DFT results

WC gives the (112̄0) face of CsSnSb (P6₃mc, #186) (9.0-Å-thick slab) a CBM depth below vacuum of 2.41 eV.
HSE06 predicts that AgZnVO4 (I-4) has a calculated band gap Eg of 3.99 eV.
PET-OMat-S (machine-learned potential) predicts that a cobalt-on-nickel substitution (Co(Ni)) (8-fold site) in Ni₃Sb₂As₂ (P2₁/c, #14) (sublattice concentration 1/12) has a ΔE_sub of 0.18 eV.
optB88-vdW gives a neutral Zr-on-Nb antisite in Zr3Nb2Ge3 (P63/mcm) (32-atom cell, from the pure elements) (remark: doubtful: it includes the strain energy of another functional's geometry) an E_f of -0.36 eV.
PBEsol predicts that the (112̄0) face of Sr₂CN₂F₂ (P3̄m1, #164) (10.0-Å-thick slab) has a CBM depth below vacuum of 1.13 eV.
r2SCAN gives KHfCl₃ (P6₃/mmc, #194) a volume of 25.8 Å³ per atom.
optB88-vdW predicts that V₂W₇ (P3̄m1, #164) (remark: doubtful: it includes the strain energy of another functional's geometry) has a formation energy per atom of -0.09 eV/atom.
r2SCAN gives the (100) face of ZrNiSi (Imm2, #44) (3.9-Å-thick slab) a mean NN distance of 2.453 Å, a separation of the film's two opposite outermost atomic planes of 2.229 Å and a shortest interatomic distance of 2.393 Å.
PBEsol gives Sn₂HgS₃ (I4/mmm, #139) a density of states within about 0.2 eV of the Fermi energy of 0.288 states/eV per atom, a G_Hill of 20.21 GPa, an E_VRH of 54.96 GPa, an elastic modulus C11 of 104.4 GPa, an elastic modulus C12 of 63.14 GPa and an elastic modulus C13 of 39.62 GPa.
r2SCAN predicts that Sr₂ScZrO₆ (P2₁/c, #14) has an a-axis lattice constant of 5.783 Å, a lattice constant b of 5.824 Å, a c lattice constant of 10.02 Å, a ρ of 4.904 g/cm^3, a mean NN distance of 2.178 Å and a lattice parameter β (conventional cell) of 125.2 deg.
B3LYP gives AgAlTe₂ (I4̄2d, #122) a calculated max. energy gap near EF of 2.190 eV and a calculated occupied-unoccupied gap of 2.190 eV. Experimentally, AgAlTe2 (I-42d) has a band gap of 2.27 eV (chalcopyrite, 300 K).
r2SCAN+D3(BJ) predicts that TaTe₂Br₂ (C2/m, #12) has an a-axis lattice constant of 6.765 Å, a lattice constant b of 12.30 Å and a c lattice constant of 7.473 Å.
r2SCAN predicts that MgHgS2 (Cm) has a G_Hill of 17.73 GPa, an E_VRH of 48.35 GPa, a Poisson's ratio (Voigt–Reuss–Hill average) of 0.363, a longitudinal sound velocity vl (polycrystalline) of 4.084 km/s, a polycrystalline shear wave velocity of 1.893 km/s and an elastic Debye temperature θD of 219.3 K.
WC gives Y₂Pt₃NiGe₄ (C222, #21) (remark: doubtful: the cells may differ in a second way, such as a distortion that only some of them made, so their differences needn't come from the stated change) a density of states within about 0.4 eV of the Fermi energy of 0.552 states/eV per atom.
rVV10 predicts that a sheet of InSb3STe5 (Cm) (3 layers) (remark: doubtful) has a VBM depth below vacuum of 5.25 eV.
vdW-DF2 predicts that a neutral Cs vacancy in Cs2SrCdCl6 (Fm-3m) (30-atom cell) has a calculated max. energy gap near EF of 4.120 eV and a calculated occupied-unoccupied gap of 0.000 eV.
HISS predicts that SrNi₂Ge (R3̄m, #166) has a density of states within about 0.2 eV of the Fermi energy of 0.425 states/eV per atom and an average Fermi velocity of 7.085 10⁵ m/s.
WC gives Mg substituting for Nb in NbRu2Al (Fm-3m) (1 in 8) a density of states within about 0.4 eV of the Fermi energy of 0.440 states/eV per atom.
PET-OMAD-S (machine-learned potential) predicts that SrCaNH (Imma, #74) has a G_Hill of 51.56 GPa, an E_VRH of 117.8 GPa, a highest Γ-point phonon frequency of the simulation cell of 853.5 cm^-1, a mixing energy relative to Sr₂NH and Ca₂NH in the Fd3̄m structure of 18.96 meV per atom, a Poisson's ratio (Voigt–Reuss–Hill average) of 0.142 and a longitudinal sound velocity vl (polycrystalline) of 6.027 km/s.
r2SCAN+SOC predicts that the (11-20) surface of MgZrO3 (R-3) (10.7 Å film) has a VBM depth below vacuum of 6.59 eV.
evGW0@r2SCAN gives Pb substituting for Cd in Cd2SnO4 (Pbam) (1 in 8) a calculated max. energy gap near EF of 2.135 eV and a calculated occupied-unoccupied gap of 2.135 eV.
PBEsol predicts that a neutral nitrogen interstitial (Nᵢ) in HfNb₂WN₄ (P6̄m2, #187) (vs. pure elements, 32 atoms/cell) has an E_f of 2.61 eV.
r2SCAN+SOC gives Ga substituting for Si (site 2 of 2) in MoSi3C4 (Pmm2) (16.7% Ga) a density of states within about 0.4 eV of the Fermi energy of 0.332 states/eV per atom.
PBEsol gives TaMo₂ (P4/mmm, #123) a lowest zone-center optical phonon frequency (negative if imaginary) of 81.73 cm^-1.
r2SCAN-L predicts that Ir₄Cd₃Si (Fmmm, #69) has a density of states within about 0.4 eV of the Fermi energy of 0.431 states/eV per atom.
r2SCAN predicts that Y₅IrZn₄ (P4/mmm, #123) has a density of states within about 0.2 eV of the Fermi energy of 0.707 states/eV per atom.
r2SCAN predicts that the (001) surface of BaAgF5 (P-1) (7.6 Å film) has a CBM depth below vacuum of 6.80 eV.
rev-vdW-DF2 gives a neutral selenium-site vacancy (V(Se)) (site 1 of 2) in Hf₃Se₂Te₄ (P3m1, #156) (vs. pure elements, 36 atoms/cell) an E_f of 4.10 eV.
B3LYP predicts that As substituting for O in AcOH (F-43m) (1 in 8) has a calculated max. energy gap near EF of 2.654 eV, a calculated occupied-unoccupied gap of 0.768 eV, a cell spin magnetic moment of 1 Bohr magnetons and a largest atomic spin magnetic moment of 0.348 Bohr magnetons.
LDA predicts that an atomically thin sheet of TiBr₂ (C2/m, #12) (2-layer slab) has a CBM depth below vacuum of 4.25 eV.
PBEsol gives the (100) face of Ag₅Cu₃ (I4mm, #107) (7.9-Å-thick slab) (remark: doubtful) a density of states within about 0.2 eV of the Fermi energy of 0.374 states/eV per atom.
PET-OMat-S (machine-learned potential) gives Cd substituting for Li (14-fold site) in Li3MgAl4 (P-4m2) (1 in 12) a ΔE_sub of 0.32 eV.